Computed values

| compound | case | method | remark | result |
|---|---|---|---|---|
| bare W(110) | H2O adsorbed on a full inhibitor layer of methanesulfonic acid (bound by MeSO3H → CH3SO3* + ½ H2; 6.1 per nm²), 1.48 nm² cell | transition-state theory on optB88-vdW//r2SCAN+rVV10 | r2SCAN+rVV10 missed its lab check on layers' densities and losses; includes a rearrangement of the surface | activation energy for molecular desorption from the Arrhenius equation at 250 °C 1.30 eV; log10(k_des/s⁻¹) for molecular desorption at 150 °C 1.1; log10(k_des/s⁻¹) for molecular desorption at 250 °C 4.0; log10(k_des/s⁻¹) for molecular desorption at 350 °C 6.0; log10(k_des/s⁻¹) for molecular desorption at 450 °C 7.5 |
| bare Mo(110) slab | tricarbonyl(trimethylenemethane)ruthenium adsorbed on a full inhibitor layer of trimethoxy(propyl)silane (bound by Si(nPr)(OMe)3 → SiC5H13O2* + CH2O* + ½ H2; 2.0 per nm²), 1.54 nm² cell | transition-state theory on r2SCAN+rVV10 | not checked against measurements; with estimated vibrations | activation energy for molecular desorption from the Arrhenius equation at 250 °C 0.57 eV; log10 of the attempt frequency for molecular desorption in s⁻¹ at 250 °C 17.6; log10(k_des/s⁻¹) for molecular desorption at 150 °C 10.7; log10(k_des/s⁻¹) for molecular desorption at 250 °C 12.0; log10(k_des/s⁻¹) for molecular desorption at 350 °C 12.9 |
| bare Cu(111) slab | SiH2I2 adsorbed, 0.88 nm² cell | transition-state theory on optB88-vdW//r2SCAN+rVV10 | not checked against measurements; the adsorbed molecule has a nearly broken bond | activation energy for molecular desorption from the Arrhenius equation at 250 °C 1.87 eV; log10(k_des/s⁻¹) for molecular desorption at 150 °C -5.7; log10(k_des/s⁻¹) for molecular desorption at 250 °C -1.4; log10(k_des/s⁻¹) for molecular desorption at 350 °C 1.4; log10(k_des/s⁻¹) for molecular desorption at 450 °C 3.5 |
| amorphous Si3N4 with surface densities of 4.3 NH2 and 4.3 NH per nm² | (ethylcyclopentadienyl)(pyrrolyl)ruthenium adsorbed on a full inhibitor layer of acetylacetone (enol) (bound by Hacac + NH2* → C5H7O2* + NH3; 3.4 per nm²), less one molecule per cell,, 1.16 nm² cell | transition-state theory on r2SCAN+rVV10 | not checked against measurements; one patch of a glass that a learned potential made; the slab has a lower form; with estimated vibrations | activation energy for molecular desorption from the Arrhenius equation at 250 °C 0.75 eV; log10 of the attempt frequency for molecular desorption in s⁻¹ at 250 °C 18.0; log10(k_des/s⁻¹) for molecular desorption at 150 °C 8.9; log10(k_des/s⁻¹) for molecular desorption at 250 °C 10.7; log10(k_des/s⁻¹) for molecular desorption at 350 °C 11.8 |
| pristine TiN(100) | bis(cyclopentadienyl)ruthenium adsorbed on a full inhibitor layer of acetylacetone (enol) (bound by Hacac → C5H7O2* + ½ H2; 3.4 per nm²), 1.78 nm² cell | transition-state theory on r2SCAN+rVV10 | not checked against measurements; with estimated vibrations | activation energy for molecular desorption from the Arrhenius equation at 250 °C 0.47 eV; log10 of the attempt frequency for molecular desorption in s⁻¹ at 250 °C 16.3; log10(k_des/s⁻¹) for molecular desorption at 150 °C 10.7; log10(k_des/s⁻¹) for molecular desorption at 250 °C 11.8; log10(k_des/s⁻¹) for molecular desorption at 350 °C 12.5 |
| bare NiSi(010), in the setting Pnma, whose b is the shortest axis | MoCl5 adsorbed on a full inhibitor layer of aniline (bound by aniline → C6H6N* + H*; 2.7 per nm²), less one molecule per cell,, 1.13 nm² cell | transition-state theory on rev-vdW-DF2//r2SCAN+rVV10 | not checked against measurements; the slab has a lower form; with estimated vibrations | activation energy for molecular desorption from the Arrhenius equation at 400 °C 2.64 eV; log10(k_des/s⁻¹) for molecular desorption at 250 °C -8.0; log10(k_des/s⁻¹) for molecular desorption at 400 °C -2.3; log10(k_des/s⁻¹) for molecular desorption at 550 °C 1.3 |
| a-SiO2 with a Si-CH3 coverage of 4.1 nm⁻² | (cyclopentadienyl)tris(dimethylamido)hafnium adsorbed, 1.45 nm² cell | transition-state theory on r2SCAN+rVV10 | not checked against measurements; one patch of a glass that a learned potential made; the slab may have a lower form | activation energy for molecular desorption from the Arrhenius equation at 250 °C 0.65 eV; log10 of the attempt frequency for molecular desorption in s⁻¹ at 250 °C 18.7; log10(k_des/s⁻¹) for molecular desorption at 150 °C 10.9; log10(k_des/s⁻¹) for molecular desorption at 250 °C 12.4 |
| amorphous Al2O3 film surface with an areal OH density of 7.2/nm² | diethyl disulfide adsorbed, 1.11 nm² cell | transition-state theory on r2SCAN+rVV10 | not checked against measurements; one patch of a glass that a learned potential made; the slab has a lower form | activation energy for molecular desorption from the Arrhenius equation at 250 °C 0.98 eV; log10 of the attempt frequency for molecular desorption in s⁻¹ at 250 °C 17.3; log10(k_des/s⁻¹) for molecular desorption at 150 °C 5.6; log10(k_des/s⁻¹) for molecular desorption at 250 °C 7.8; log10(k_des/s⁻¹) for molecular desorption at 350 °C 9.3; log10(k_des/s⁻¹) for molecular desorption at 450 °C 10.4 |